Within r2SCAN, Hf1 O12 Sn4 Zr3 [Pc, #7] is found to have a formation energy of -2.78 eV per atom. Within r2SCAN, Hf4 Hg3 N2 Tl1 [P-3m1, #164] is found to have a formation energy of -0.81 eV per atom. Within r2SCANh, Eu1 Hf1 S24 Sc22 Te12 [Pmm2, #25] is found to have a formation energy of -1.95 eV per atom. Within r2SCAN+U, Co1 La3 Mg1 O8 Sr1 [Cm, #8] is found to have a formation energy of -3.14 eV per atom. Ag3 Al1 F6 [C2/m, #12] was studied in r2SCAN, where its formation energy equals -2.27 eV per atom. Within r2SCAN+U, Cu1 Ir1 Ni16 O18 [P312, #149] is found to have a formation energy of -1.11 eV per atom. Within HSEsol, Cs4CuInGe2S8 [C2] is found to have a formation energy of -0.90 eV per atom. As7 Cr8 O48 Pa1 Sn7 Ti1 [C2, #5] was studied in r2SCAN+U, where its formation energy equals -2.01 eV per atom. Ag3As [Pmmn] was studied in r2SCAN, where its formation energy equals 0.09 eV per atom. Al4 As6 Ga3 Sb1 [C2, #5] was studied in HSE06, where its formation energy equals -0.50 eV per atom. Ag1 Al1 Be1 Se3 [P21, #4] was studied in r2SCAN+rVV10, where its formation energy equals -0.76 eV per atom. Within r2SCAN, ThC [P63/mmc] is found to have a formation energy of -0.38 eV per atom. When ThC (Fm-3m) is measured, the formation enthalpy is -125.6 kJ/mol (298 K). Within r2SCAN+rVV10, Al6 As2 Mg1 Ni1 O32 V6 [R3, #146] is found to have a formation energy of -2.43 eV per atom. Co1 Ga3 Mo2 [P4132, #213] was studied in LDA, where its formation energy equals -0.20 eV per atom. Hf2O3S [Pcca] was studied in r2SCAN, where its formation energy equals -3.24 eV per atom. N4 Ni14 Ru1 Zn5 [P4/m, #83] was studied in r2SCAN, where its formation energy equals -0.14 eV per atom. Li1 Mg2 N6 Ta1 Zr2 [Fdd2, #43] was studied in r2SCAN, where its formation energy equals -1.50 eV per atom. Within OFR2, Mo2 Si6 V1 [Immm, #71] is found to have a formation energy of -0.43 eV per atom. Within r2SCAN, W3Mo3Ge2Si10 [Cmmm] is found to have a formation energy of -0.31 eV per atom. Within r2SCAN, Cu23 Y6 [Fm-3m, #225] is found to have a formation energy of -0.18 eV per atom. Within HSE06, Ga2 Mn3 O8 [C2/m, #12] is found to have a formation energy of -1.86 eV per atom. Within r2SCAN, Al1 Mn3 Si2 Ti3 [P-62m, #189] is found to have a formation energy of -0.54 eV per atom. Cs3 Nb2 O12 Rb3 Sr4 [C2/m, #12] was studied in r2SCAN+rVV10, where its formation energy equals -2.56 eV per atom. Pb2UO5 [C2/c] was studied in HSE06+D3, where its formation energy equals -2.16 eV per atom.